r2SCAN+rVV10 gives the ligand transfer Cl* + Ga(CH3)3 → CH3* + GaCl(CH3)2, which hands CH3 to a top Cu atom (originally bonded to 3 Cl) on (110) CuCl surface (1.60 nm² cell) (remark: other bonds change too; the whole slab distorted, so it may not be the real surface) a Bader charge of the reacting Cu atom at the transition state of 0.45 e, a Bader charge of the reacting Cl atom at the transition state of -0.59 e, a Bader charge of the reacting Ga atom at the transition state of 1.36 e and a Bader charge of the reacting C atom at the transition state of -0.28 e.